Relaxed structures from a DFT study of interstitial O near the interface of SiO2 on Si(001) under 1.5% biaxial tension

They can include metastable forms and reference structures, such as a clean host or a free molecule. Learned potentials proposed many of the starting structures, and made any amorphous part.

A periodic cell (H6O70Si133), relaxed in r2SCAN:
209
Lattice="11.0519 0 0 0 11.0519 0 0.5807 0.1501 29.684" pbc="T T T"
O 2.884 8.295 0.148
O 8.461 2.737 0.239
Si 4.485 4.16 0.627
Si 1.722 7.196 0.594
Si 4.007 9.429 0.615
Si 1.34 1.246 0.683
Si 7.378 1.589 0.75
Si 7.618 7.482 0.729
Si 9.329 9.225 0.69
Si 9.587 3.8 0.833
Si 2.896 5.479 1.82
Si 8.47 5.585 1.938
Si 0.122 8.311 1.934
Si 5.706 8.312 1.887
Si 5.783 2.802 2.03
Si 8.467 10.996 2.024
Si 2.894 11.051 1.952
Si 0.073 2.604 2.116
Si 1.538 4.089 3.238
Si 4.333 6.847 3.205
Si 4.319 1.381 3.284
Si 9.892 6.869 3.327
Si 1.5 9.684 3.313
Si 7.006 9.692 3.326
Si 7.108 4.213 3.362
Si 9.802 1.261 3.468
Si 2.915 2.748 4.636
Si 0.19 5.44 4.626
Si 2.938 8.245 4.558
Si 8.444 8.282 4.633
Si 5.69 0.023 4.665
Si 8.445 2.759 4.703
Si 5.668 5.536 4.673
Si 0.166 10.99 4.762
Si 1.591 6.809 5.908
Si 4.332 9.632 5.924
Si 1.541 1.365 6.034
Si 7.053 1.389 6.045
Si 4.296 4.126 6
Si 9.855 4.114 6.033
Si 7.071 6.914 6.006
Si 9.819 9.62 6.057
Si 0.188 8.134 7.233
Si 5.683 8.295 7.347
Si 2.994 11.015 7.265
Si 0.152 2.738 7.411
Si 5.662 2.769 7.373
Si 2.93 5.502 7.358
Si 8.449 5.522 7.35
Si 8.441 11.055 7.401
Si 1.713 9.44 8.446
Si 4.262 1.383 8.687
Si 1.528 4.145 8.722
Si 7.019 4.193 8.709
Si 4.322 6.891 8.708
Si 9.837 6.9 8.696
Si 7.018 9.698 8.724
Si 9.687 1.5 8.786
O 0.632 10.348 9.228
Si 2.944 8.255 10.046
Si 8.425 8.304 10.024
Si 5.621 0.05 10.055
Si 2.898 2.764 10.069
Si 8.33 2.862 10.119
Si 5.676 5.545 10.079
Si 11.184 5.514 10.056
Si 10.927 0.227 10.309
Si 6.932 1.452 11.444
Si 4.28 4.169 11.423
Si 9.79 4.195 11.45
Si 1.497 6.909 11.386
Si 7.054 6.949 11.418
Si 4.225 9.754 11.4
Si 1.506 1.46 11.484
Si 9.657 9.683 11.49
Si 11.107 8.249 12.714
Si 5.631 8.376 12.688
Si 11.183 2.821 12.787
Si 2.913 5.565 12.755
Si 8.42 5.577 12.816
Si 2.858 11.107 12.838
Si 8.239 11.054 12.753
Si 5.608 2.843 12.874
Si 9.703 1.367 13.944
Si 1.426 9.6 14.018
Si 1.55 4.182 14.115
Si 4.308 7.019 14.057
Si 7.047 4.244 14.218
Si 9.793 6.929 14.207
Si 6.912 9.699 14.155
Si 4.232 1.461 14.263
Si 11.009 10.945 15.239
Si 8.483 2.745 15.406
Si 2.831 8.307 15.39
Si 11.236 5.503 15.481
Si 5.801 5.864 15.498
Si 8.356 8.361 15.484
Si 3.055 3.065 15.614
Si 5.612 11.097 15.569
O 1.032 0.936 15.917
Si 10.248 3.712 16.649
Si 4.236 4.737 16.72
Si 9.498 9.941 16.746
Si 7.355 1.191 16.774
Si 1.787 6.677 16.761
Si 4.043 9.767 16.756
Si 0.81 2.056 17.067
O 2.323 2.663 17.083
Si 6.997 7.253 17.059
O 3.02 5.715 17.284
O 8.443 11.103 17.275
H 3.127 10.655 17.529
O 5.062 4.083 17.968
H 9.862 4.077 18.029
O 6.832 2.07 18.052
O 1.031 7.337 18.051
O 10.102 9.144 18.054
Si 5.478 8.665 18.195
O 11.378 1.226 18.371
Si 6.381 3.491 18.688
O 7.619 4.556 18.679
O 9.645 6.576 18.743
Si 10.714 7.812 18.767
Si 8.07 6.122 18.918
O 6.097 9.954 19.031
O 4.917 7.627 19.348
Si 11.12 1.219 19.962
O 5.924 3.192 20.195
O 9.524 1.156 20.302
O 11.125 8.259 20.268
O 0.74 2.576 20.507
O 7.81 6.38 20.515
Si 5.8 10.532 20.523
O 4.85 0.785 20.573
O 0.717 10.9 20.56
O 3.346 2.891 20.825
Si 4.839 2.341 21.035
Si 4.692 7.784 20.951
O 1.748 4.981 21.093
O 7.219 10.981 21.131
Si 11.104 9.57 21.221
Si 1.88 3.359 21.34
O 3.161 7.346 21.254
O 5.046 9.331 21.334
Si 8.759 0.254 21.425
O 9.549 9.898 21.55
O 5.647 6.811 21.817
Si 2.435 6.119 22.027
Si 7.129 6.186 21.979
O 7.08 4.625 22.447
O 5.348 2.534 22.562
O 0.843 9.238 22.584
O 8.84 1.062 22.811
O 3.579 5.306 22.838
O 1.595 2.936 22.869
O 1.39 6.721 23.098
O 7.891 7.032 23.134
Si 6.316 3.537 23.394
H 2.053 3.384 23.588
Si 0.729 8.07 23.696
O 10.242 7.761 24.004
Si 8.225 1.253 24.282
O 7.316 2.602 24.264
O 5.41 4.392 24.429
Si 4.016 5.194 24.379
Si 8.781 7.303 24.459
O 7.368 10.962 24.671
O 2.807 4.326 25.039
O 4.182 6.664 25.019
O 1.453 8.543 25.049
O 9.488 1.491 25.269
O 8.895 5.901 25.284
O 8.174 8.509 25.379
O 5.644 8.894 25.427
H 2.909 10.589 25.415
Si 7.067 9.676 25.635
O 0.834 2.735 25.87
Si 4.721 7.734 26.115
Si 2.266 9.465 26.105
Si 2.113 3.621 26.321
Si 10.394 2.266 26.357
O 9.603 3.651 26.715
Si 9.171 5.225 26.731
O 3.429 8.497 26.747
O 3.243 2.683 26.994
O 5.47 4.157 27.116
O 7.053 10.318 27.133
O 5.58 6.855 27.193
O 1.235 10.076 27.206
O 1.69 4.814 27.313
O 5.467 1.441 27.434
O 10.387 6.074 27.427
O 10.642 1.167 27.541
O 7.786 5.358 27.555
Si 4.694 2.843 27.689
Si 6.192 5.463 27.781
Si 6.265 0.227 28.176
Si 11.303 10.882 28.214
Si 0.638 5.577 28.267
O 10.182 9.853 28.799
O 1.456 6.785 28.97
H 7.911 7.384 28.98
O 5.215 10.34 28.983
O 7.341 0.946 29.142
O 4.515 3.152 29.272
O 11.134 4.492 29.319
H 2.464 2.313 29.36
O 5.906 5.394 29.383
O 1.063 0.267 29.54

A periodic cell (H6O70Si133), relaxed in r2SCAN:
209
Lattice="11.0519 0 0 0 11.0519 0 0.5807 0.1501 29.684" pbc="T T T"
O 8.427 2.767 0.245
O 2.827 8.342 0.151
Si 4.428 4.199 0.633
Si 1.667 7.239 0.594
Si 3.954 9.474 0.615
Si 1.286 1.303 0.687
Si 7.332 1.628 0.75
Si 7.549 7.532 0.728
Si 9.256 9.268 0.691
Si 9.546 3.841 0.834
Si 2.843 5.528 1.832
Si 2.839 0.051 1.944
Si 8.423 5.637 1.919
Si 0.05 8.355 1.917
Si 5.642 8.358 1.899
Si 5.736 2.848 2.023
Si 8.398 11.036 2.041
Si 11.082 2.665 2.14
Si 4.269 6.899 3.221
Si 4.263 1.438 3.271
Si 1.486 4.167 3.278
Si 7.058 4.279 3.337
Si 9.836 6.915 3.329
Si 1.415 9.735 3.282
Si 6.926 9.738 3.351
Si 9.749 1.304 3.466
Si 2.824 8.298 4.535
Si 2.878 2.805 4.637
Si 8.382 8.317 4.631
Si 5.587 0.075 4.68
Si 8.4 2.837 4.663
Si 0.141 5.536 4.681
Si 5.629 5.59 4.675
Si 0.106 11.026 4.764
Si 4.137 9.709 5.904
Si 1.487 1.421 6.013
Si 6.986 1.491 5.979
Si 4.254 4.192 6.003
Si 9.797 4.168 6.034
Si 1.519 6.939 6
Si 7.012 6.974 6.025
Si 9.74 9.655 6.058
Si 5.511 8.369 7.239
Si 8.375 0.113 7.296
Si 2.844 11.077 7.342
Si 5.63 2.828 7.363
Si 11.173 2.778 7.387
Si 2.899 5.565 7.377
Si 8.41 5.559 7.37
Si 11.166 8.278 7.376
Si 6.777 9.912 8.478
Si 4.22 1.442 8.665
Si 9.788 1.383 8.737
Si 1.555 4.121 8.716
Si 7.052 4.163 8.722
Si 9.921 6.787 8.739
Si 4.298 6.951 8.725
Si 1.499 9.669 8.707
O 7.623 8.801 9.292
Si 5.559 0.121 10.034
Si 2.919 2.771 10.077
Si 8.421 2.775 10.089
Si 0.211 5.437 10.09
Si 5.71 5.551 10.079
Si 2.891 8.309 10.07
Si 11.188 11.026 10.075
Si 8.652 8.016 10.258
Si 1.565 1.343 11.408
Si 6.999 1.402 11.416
Si 4.342 4.144 11.421
Si 1.563 6.857 11.415
Si 4.284 9.711 11.4
Si 9.848 4.107 11.457
Si 7.119 6.793 11.543
Si 9.865 9.607 11.455
Si 11.253 2.706 12.745
Si 5.702 8.32 12.689
Si 8.357 10.976 12.668
Si 2.986 5.514 12.77
Si 11.203 8.174 12.769
Si 2.924 11.052 12.837
Si 5.681 2.794 12.862
Si 8.49 5.436 12.893
Si 9.764 1.291 13.924
Si 1.509 9.544 14.048
Si 1.611 4.097 14.087
Si 4.372 6.976 14.071
Si 7.019 9.648 14.112
Si 4.299 1.415 14.247
Si 9.853 6.856 14.229
Si 7.098 4.147 14.274
Si 11.065 10.882 15.242
Si 8.557 2.656 15.415
Si 2.903 8.254 15.42
Si 11.311 5.43 15.473
Si 5.86 5.814 15.512
Si 8.414 8.297 15.486
Si 5.708 11.052 15.527
Si 3.116 3.008 15.607
O 1.073 0.887 15.92
Si 10.308 3.657 16.648
Si 4.292 4.68 16.722
Si 4.13 9.743 16.729
Si 9.557 9.875 16.749
Si 7.428 1.123 16.785
Si 1.848 6.614 16.777
Si 0.867 2.007 17.072
O 2.385 2.603 17.076
Si 7.044 7.213 17.073
O 3.078 5.649 17.302
O 8.495 11.021 17.296
H 3.225 10.665 17.475
O 5.123 4.015 17.96
H 9.905 4.031 18.02
O 6.901 2.014 18.055
O 1.077 7.254 18.068
O 10.167 9.078 18.051
Si 5.526 8.645 18.198
O 0.376 1.185 18.379
Si 6.442 3.435 18.689
O 7.672 4.51 18.689
O 9.69 6.523 18.773
Si 10.767 7.753 18.783
Si 8.111 6.079 18.929
O 6.136 9.933 19.043
O 4.92 7.621 19.34
Si 11.151 1.196 19.967
O 5.977 3.143 20.194
O 9.552 1.141 20.301
O 11.17 8.226 20.279
O 0.768 2.556 20.507
O 7.822 6.358 20.517
Si 5.816 10.52 20.526
O 4.855 0.768 20.571
O 0.738 10.875 20.574
O 3.375 2.905 20.778
Si 4.692 7.777 20.943
Si 4.855 2.328 21.021
O 1.752 4.971 21.109
O 7.229 10.984 21.137
Si 11.116 9.545 21.223
Si 1.912 3.347 21.33
O 3.16 7.343 21.251
O 5.055 9.32 21.333
Si 8.777 0.237 21.419
O 9.553 9.871 21.519
O 5.646 6.799 21.802
Si 2.436 6.119 22.035
Si 7.127 6.18 21.976
O 7.071 4.623 22.449
O 5.331 2.537 22.557
O 0.826 9.229 22.606
O 8.865 1.034 22.812
O 3.586 5.313 22.843
O 1.666 2.897 22.858
O 1.395 6.722 23.112
O 7.876 7.037 23.132
Si 6.303 3.535 23.39
H 2.101 3.365 23.578
Si 0.713 8.059 23.717
O 10.228 7.736 24.018
O 7.314 2.595 24.24
Si 8.223 1.25 24.27
O 5.402 4.385 24.435
Si 4.014 5.2 24.386
Si 8.754 7.307 24.466
O 7.357 10.967 24.664
O 2.793 4.345 25.042
O 4.179 6.672 25.024
O 1.415 8.542 25.079
O 9.473 1.502 25.268
O 8.84 5.908 25.297
O 8.152 8.522 25.379
O 5.622 8.913 25.427
H 2.855 10.603 25.43
Si 7.045 9.691 25.636
O 0.802 2.772 25.859
Si 4.701 7.753 26.117
Si 2.229 9.474 26.127
Si 2.082 3.651 26.319
Si 10.369 2.289 26.355
O 9.566 3.665 26.722
Si 9.13 5.237 26.744
O 3.407 8.511 26.75
O 3.202 2.708 27.001
O 5.428 4.188 27.126
O 7.018 10.347 27.129
O 5.564 6.885 27.2
O 1.209 10.082 27.243
O 1.656 4.847 27.307
O 5.429 1.473 27.442
O 10.347 6.093 27.429
O 10.628 1.194 27.537
O 7.752 5.367 27.582
Si 4.652 2.873 27.698
Si 6.157 5.489 27.794
Si 6.231 0.255 28.175
Si 11.267 10.91 28.228
Si 0.602 5.602 28.266
O 10.124 9.9 28.803
O 1.416 6.815 28.967
H 7.832 7.437 28.981
O 5.179 10.368 28.982
O 7.307 0.976 29.141
H 2.388 2.363 29.346
O 4.46 3.189 29.279
O 11.104 4.516 29.32
O 5.853 5.431 29.392
O 1.002 0.311 29.565

A periodic cell (H6O70Si133), relaxed in r2SCAN:
209
Lattice="11.0519 0 0 0 11.0519 0 0.5807 0.1501 29.684" pbc="T T T"
O 2.834 8.299 0.149
O 8.434 2.721 0.244
Si 4.433 4.157 0.631
Si 1.674 7.198 0.593
Si 3.961 9.43 0.616
Si 1.295 1.26 0.696
Si 7.339 1.581 0.746
Si 7.555 7.473 0.731
Si 9.264 9.214 0.685
Si 9.553 3.796 0.832
Si 2.844 5.484 1.824
Si 8.424 5.577 1.929
Si 0.061 8.311 1.921
Si 5.647 8.308 1.898
Si 5.736 2.791 2.017
Si 8.401 10.976 2.028
Si 2.849 11.054 1.954
Si 11.089 2.625 2.14
Si 4.264 6.85 3.214
Si 4.276 1.384 3.286
Si 1.493 4.126 3.276
Si 7.062 4.197 3.346
Si 9.838 6.868 3.323
Si 1.433 9.686 3.296
Si 6.93 9.689 3.349
Si 9.76 1.236 3.443
Si 2.881 2.757 4.636
Si 5.612 5.519 4.648
Si 2.846 8.252 4.557
Si 8.384 8.269 4.626
Si 8.398 2.719 4.661
Si 0.144 5.494 4.674
Si 5.604 11.068 4.703
Si 0.118 10.986 4.763
Si 4.177 9.647 5.946
Si 1.504 1.374 6.023
Si 7.017 1.38 6.045
Si 4.253 4.136 6.007
Si 9.811 4.063 5.971
Si 1.51 6.906 6.005
Si 7.001 6.892 5.976
Si 9.752 9.614 6.046
Si 8.38 5.419 7.245
Si 5.553 8.269 7.269
Si 11.175 2.736 7.384
Si 5.632 2.761 7.363
Si 2.879 5.523 7.361
Si 11.144 8.251 7.377
Si 2.857 11.027 7.359
Si 8.398 11.024 7.396
Si 9.753 6.747 8.58
Si 6.888 9.642 8.614
Si 4.253 1.38 8.688
Si 1.511 4.136 8.717
Si 7.032 4.129 8.703
Si 4.257 6.909 8.717
Si 1.47 9.672 8.735
Si 9.805 1.361 8.765
Si 8.22 8.074 9.756
Si 5.68 5.539 10.05
Si 11.166 5.512 10.04
Si 5.625 11.079 10.039
Si 0.283 0.14 10.132
Si 2.969 2.822 10.055
Si 8.42 2.777 10.081
Si 2.883 8.317 10.066
O 9.343 9.112 10.305
Si 6.997 1.414 11.411
Si 1.653 1.483 11.439
Si 4.338 4.181 11.417
Si 9.825 4.156 11.431
Si 1.508 6.9 11.387
Si 7.048 6.9 11.414
Si 4.255 9.739 11.41
Si 10.025 9.885 11.56
Si 11.254 2.79 12.741
Si 2.958 5.563 12.741
Si 5.679 8.366 12.679
Si 8.367 11.077 12.73
Si 2.937 0.066 12.847
Si 5.678 2.832 12.846
Si 8.469 5.559 12.796
Si 11.207 8.248 12.779
Si 9.779 1.39 13.959
Si 1.608 4.158 14.09
Si 4.354 7.021 14.055
Si 1.521 9.61 14.055
Si 7.017 9.689 14.104
Si 7.105 4.237 14.211
Si 9.838 6.919 14.203
Si 4.31 1.465 14.259
Si 11.073 10.946 15.247
Si 8.557 2.763 15.415
Si 2.911 8.316 15.419
Si 11.3 5.494 15.458
Si 5.847 5.856 15.487
Si 8.408 8.346 15.483
Si 5.713 11.092 15.526
Si 3.11 3.056 15.61
O 1.088 0.936 15.937
Si 10.315 3.727 16.66
Si 4.285 4.731 16.712
Si 4.141 9.788 16.74
Si 9.555 9.931 16.74
Si 7.427 1.189 16.76
Si 1.841 6.675 16.758
Si 0.865 2.061 17.082
O 2.381 2.664 17.085
Si 7.039 7.244 17.058
O 3.07 5.707 17.28
O 8.506 11.097 17.27
H 3.234 10.708 17.486
O 6.879 2.06 18.034
O 5.114 4.079 17.958
H 9.936 4.109 18.036
O 1.066 7.309 18.049
O 10.154 9.133 18.048
Si 5.533 8.67 18.199
O 0.366 1.232 18.381
Si 6.429 3.478 18.679
O 7.669 4.541 18.679
O 9.679 6.573 18.758
Si 10.757 7.801 18.769
Si 8.105 6.111 18.919
O 6.157 9.948 19.048
O 4.93 7.641 19.34
Si 11.14 1.226 19.97
O 5.963 3.172 20.182
O 9.542 1.166 20.306
O 11.17 8.259 20.266
O 0.754 2.586 20.512
O 7.824 6.372 20.512
Si 5.819 10.539 20.526
O 4.856 0.785 20.554
O 0.731 10.905 20.574
O 3.366 2.913 20.777
Si 4.703 7.793 20.944
Si 4.851 2.344 21.009
O 1.757 4.99 21.102
O 7.224 11.012 21.148
Si 11.113 9.57 21.219
Si 1.907 3.366 21.331
O 3.172 7.355 21.25
O 5.059 9.338 21.332
Si 8.774 0.255 21.422
O 9.547 9.887 21.51
O 5.655 6.814 21.805
Si 2.445 6.132 22.032
Si 7.134 6.185 21.973
O 7.074 4.626 22.444
O 5.333 2.543 22.545
O 0.82 9.246 22.601
O 8.872 1.035 22.823
O 3.586 5.316 22.843
O 1.657 2.918 22.857
O 1.403 6.739 23.105
O 7.894 7.032 23.128
Si 6.307 3.535 23.384
H 2.095 3.38 23.58
Si 0.721 8.075 23.712
O 10.24 7.74 24.025
O 7.309 2.589 24.237
Si 8.215 1.24 24.276
O 5.404 4.383 24.43
Si 4.011 5.187 24.386
Si 8.768 7.299 24.465
O 7.346 10.955 24.66
O 2.796 4.317 25.036
O 4.165 6.654 25.035
O 1.434 8.559 25.067
O 9.459 1.479 25.285
O 8.856 5.898 25.294
O 8.157 8.511 25.376
O 5.623 8.884 25.424
H 2.882 10.606 25.456
Si 7.043 9.672 25.629
O 0.801 2.738 25.855
Si 4.701 7.731 26.124
Si 2.244 9.471 26.133
Si 2.081 3.621 26.311
Si 10.369 2.263 26.361
O 9.574 3.647 26.72
Si 9.133 5.218 26.74
O 3.412 8.497 26.758
O 3.199 2.677 26.996
O 5.423 4.157 27.121
O 7.016 10.319 27.124
O 5.559 6.856 27.205
O 1.217 10.069 27.248
O 1.648 4.817 27.296
O 5.424 1.439 27.441
O 10.344 6.07 27.439
O 10.629 1.17 27.546
O 7.748 5.338 27.566
Si 4.648 2.84 27.693
Si 6.155 5.456 27.79
Si 6.229 0.222 28.173
Si 11.268 10.883 28.235
Si 0.602 5.569 28.265
O 10.131 9.859 28.799
O 1.42 6.779 28.965
H 7.835 7.378 28.984
O 5.183 10.333 28.985
O 7.311 0.941 29.132
H 2.403 2.31 29.35
O 4.459 3.153 29.274
O 11.107 4.478 29.318
O 5.861 5.387 29.39
O 0.995 0.275 29.58

A periodic cell (H6O70Si133), relaxed in HSE06:
209
Lattice="11.0519 0 0 0 11.0519 0 0.5807 0.1501 29.684" pbc="T T T"
O 2.839 8.333 0.18
O 8.427 2.768 0.279
Si 4.441 4.204 0.645
Si 1.68 7.231 0.617
Si 3.962 9.467 0.64
Si 1.296 1.297 0.705
Si 9.272 9.271 0.715
Si 7.335 1.625 0.771
Si 7.565 7.532 0.763
Si 9.548 3.839 0.861
Si 2.86 5.529 1.853
Si 8.43 5.635 1.948
Si 0.06 8.349 1.935
Si 5.651 8.355 1.922
Si 2.838 0.038 1.965
Si 5.738 2.844 2.037
Si 8.404 11.034 2.059
Si 11.09 2.659 2.154
Si 4.278 6.899 3.241
Si 4.265 1.433 3.283
Si 1.495 4.164 3.288
Si 9.844 6.913 3.346
Si 1.42 9.727 3.301
Si 7.059 4.276 3.352
Si 6.934 9.736 3.366
Si 9.755 1.302 3.481
Si 2.831 8.293 4.549
Si 2.883 2.801 4.646
Si 8.387 8.314 4.639
Si 5.592 0.073 4.689
Si 8.404 2.834 4.67
Si 0.151 5.532 4.69
Si 5.634 5.587 4.687
Si 0.11 11.022 4.774
Si 4.143 9.707 5.91
Si 1.492 1.419 6.018
Si 6.99 1.49 5.982
Si 4.257 4.189 6.009
Si 9.802 4.165 6.036
Si 1.525 6.935 6.007
Si 7.018 6.971 6.03
Si 9.744 9.653 6.062
Si 5.518 8.366 7.241
Si 8.379 0.112 7.294
Si 2.849 11.074 7.343
Si 5.634 2.825 7.363
Si 11.175 2.776 7.387
Si 2.902 5.562 7.379
Si 8.416 5.555 7.368
Si 11.169 8.275 7.375
Si 6.78 9.913 8.474
Si 4.222 1.442 8.66
Si 9.789 1.382 8.732
Si 1.555 4.12 8.712
Si 7.055 4.161 8.716
Si 9.923 6.785 8.733
Si 4.299 6.949 8.722
Si 1.501 9.668 8.701
O 7.633 8.812 9.29
Si 5.559 0.121 10.027
Si 2.919 2.77 10.067
Si 8.421 2.773 10.08
Si 0.212 5.437 10.082
Si 5.711 5.548 10.068
Si 2.89 8.307 10.062
Si 11.189 11.025 10.065
Si 8.654 8.016 10.249
Si 1.565 1.342 11.392
Si 7 1.401 11.406
Si 4.342 4.142 11.405
Si 9.846 4.108 11.44
Si 1.563 6.857 11.405
Si 9.869 9.606 11.444
Si 4.281 9.712 11.386
Si 7.117 6.794 11.527
Si 11.252 2.707 12.72
Si 5.698 8.319 12.669
Si 8.358 10.973 12.653
Si 5.679 2.794 12.845
Si 2.988 5.513 12.751
Si 11.204 8.177 12.756
Si 2.923 11.052 12.819
Si 8.487 5.436 12.871
Si 9.767 1.293 13.899
Si 1.51 9.549 14.033
Si 1.608 4.096 14.057
Si 4.37 6.976 14.05
Si 7.013 9.645 14.089
Si 4.294 1.414 14.226
Si 7.093 4.15 14.249
Si 9.845 6.857 14.204
Si 11.055 10.881 15.221
Si 8.554 2.657 15.377
Si 11.31 5.432 15.432
Si 2.905 8.254 15.398
Si 5.855 5.813 15.49
Si 8.394 8.285 15.463
Si 5.705 11.05 15.5
Si 3.105 3.006 15.579
O 1.05 0.867 15.936
Si 10.301 3.664 16.602
Si 7.425 1.127 16.747
Si 4.283 4.677 16.69
Si 1.842 6.611 16.743
Si 4.135 9.74 16.708
Si 9.539 9.867 16.709
O 2.371 2.605 17.04
Si 0.853 2.017 17.054
Si 7.033 7.206 17.063
O 3.07 5.647 17.263
O 8.487 11.022 17.251
H 3.229 10.663 17.446
O 5.123 4.018 17.923
O 6.899 2.026 18.009
H 9.885 4.054 17.964
O 1.059 7.245 18.026
O 10.157 9.068 18.001
Si 5.521 8.645 18.189
O 0.361 1.245 18.386
Si 6.433 3.435 18.659
O 7.662 4.51 18.677
Si 10.758 7.755 18.746
O 9.68 6.529 18.759
Si 8.107 6.074 18.921
O 6.127 9.931 19.033
O 4.916 7.628 19.335
Si 11.142 1.222 19.971
O 5.957 3.131 20.156
O 11.174 8.247 20.23
O 9.546 1.163 20.314
O 0.758 2.568 20.538
O 7.83 6.343 20.512
Si 5.812 10.519 20.515
O 0.728 10.891 20.549
O 4.848 0.761 20.562
O 3.366 2.897 20.781
Si 4.701 7.779 20.937
Si 4.848 2.322 21.002
O 1.76 4.972 21.131
O 7.226 10.989 21.118
Si 11.11 9.555 21.183
Si 1.914 3.349 21.348
O 3.174 7.336 21.251
O 5.058 9.321 21.326
Si 8.771 0.236 21.408
O 9.546 9.87 21.472
O 5.666 6.812 21.792
Si 2.442 6.128 22.045
Si 7.139 6.179 21.972
O 7.061 4.626 22.448
O 5.337 2.535 22.53
O 0.81 9.238 22.568
O 8.862 0.993 22.82
O 1.681 2.897 22.875
O 3.584 5.33 22.866
O 1.395 6.748 23.104
O 7.897 7.023 23.13
Si 6.298 3.527 23.376
H 2.099 3.374 23.596
Si 0.712 8.088 23.697
O 10.233 7.763 24.02
O 7.312 2.584 24.213
Si 8.222 1.244 24.27
O 5.389 4.354 24.43
Si 4.017 5.193 24.401
Si 8.766 7.316 24.465
O 7.355 10.973 24.692
O 4.205 6.655 25.045
O 1.424 8.593 25.042
O 2.79 4.349 25.059
O 9.474 1.52 25.257
O 8.871 5.926 25.307
O 8.147 8.527 25.372
O 5.624 8.909 25.455
H 2.877 10.628 25.463
Si 7.044 9.693 25.654
O 0.809 2.767 25.878
Si 4.701 7.747 26.135
Si 2.231 9.488 26.123
Si 2.086 3.649 26.335
Si 10.37 2.29 26.353
O 9.573 3.67 26.718
Si 9.143 5.244 26.749
O 3.393 8.501 26.739
O 3.214 2.715 27.014
O 5.446 4.184 27.14
O 7.013 10.347 27.147
O 5.554 6.882 27.227
O 1.2 10.079 27.238
O 1.652 4.833 27.33
O 10.614 1.181 27.524
O 5.429 1.473 27.476
O 10.357 6.086 27.45
O 7.758 5.381 27.572
Si 4.66 2.878 27.715
Si 6.167 5.489 27.805
Si 6.235 0.254 28.199
Si 11.269 10.912 28.227
Si 0.607 5.593 28.291
O 10.141 9.903 28.83
O 1.43 6.795 28.996
H 7.852 7.428 29.018
O 5.192 10.368 29.015
O 7.311 0.974 29.163
O 4.461 3.207 29.289
O 11.1 4.519 29.349
H 2.435 2.366 29.395
O 5.876 5.423 29.403
O 1.017 0.333 29.546
